DFT results

crystal	system	method	remark	log10 of the uptake selectivity for Co(0001) over SiO2 (ratio of rates) at 250 °C	log10 of the uptake selectivity for Co(0001) over SiO2 (ratio of rates) at 400 °C	log10 of the uptake selectivity for Co(0001) over SiO2 (ratio of rates) at 550 °C
bare Co(0001) versus amorphous SiO2 with 4.1 OH per nm²	initial uptake of MoCl5 with no inhibitor, precursor at 10 Pa	transition-state theory on r2SCAN+rVV10 (no better than guessing on published processes)	this method missed its lab check on sticking probabilities; first steps on ideal surfaces, not a film's selectivity; one patch of a glass that a learned potential made; the slab has a lower form; this approach missed its lab check on selectivity; uptake on Co(0001) may be too high; uptake on SiO2 may be too low	1.0	1.8	2.2